DFT results

formula; symmetry; functional; result
AgHg(SO4)2; #12; r²SCAN; CBM effective mass 6.30 m_e
Ca2ZnBi2; Ibam; r²SCAN+rVV10; bulk resistivity times mean free path along the axis where the product is largest 233 ×10⁻¹⁶ Ω m²
cryolite-type Na3ScCl6; -; r²SCAN; "B/G 1.97; speed of longitudinal sound waves 4.23 km s⁻¹; transverse acoustic velocity 2.33 km s⁻¹; Debye-averaged speed of sound 2.59 km s⁻¹; Debye temp. 270 K; κ_ph,min 0.60 W/mK"
KSn(C2O4)F; #14; r²SCAN+rVV10; "K 3p orbital occupancy per atom 6.0; normalized first moment of the occupied K 3p projected density of states about the VBM -11.82 eV; Sn 5s orbital occupancy per atom 1.7; normalized first moment of the occupied Sn 5s projected density of states about the VBM -3.52 eV; Sn 5p orbital occupancy per atom 1.1; normalized first moment of the occupied Sn 5p projected density of states about the VBM -3.39 eV"